Compound & System & Functional & Remark & Segregation energy from a substitutional site in bulk Mo (negative if bound) (most stable site) [eV] \\
\hline
Ti at the Σ5 symmetric tilt grain boundary with [001] tilt axis and (210) GB plane in bcc Mo & area per solute atom of 0.89 nm² & r2SCAN & this method missed its lab check & 0.04 \\